{"formula": "Hg2Br3I", "sg": "#8", "case": "pressure: 1 GPa", "xc": "HSE06+D3", "longest Hg–neighbour distance in the first coordination sphere [Å]": 2.641, "change in cell volume [%]": -11.18}
{"formula": "HgZn3S4", "sg": "Cm", "case": "at 1.5 GPa", "xc": "HSE06", "longest Hg–neighbour distance in the first coordination sphere [Å]": 2.511, "change in cell volume [%]": -2.041}
{"formula": "cinnabar (HgS)", "sg": "#154", "case": "ε_biax = -1.5% in the (10-10) plane", "xc": "r2SCAN+D3(BJ)", "remark": "doubtful: two programs disagree under rev-vdW-DF2", "longest Hg–neighbour distance in the first coordination sphere [Å]": 2.392}
{"formula": "H2HgNCl", "sg": "#51", "case": "-1% strain applied along the [010] axis", "xc": "HSE06+D3", "longest Hg–neighbour distance in the first coordination sphere [Å]": 2.086}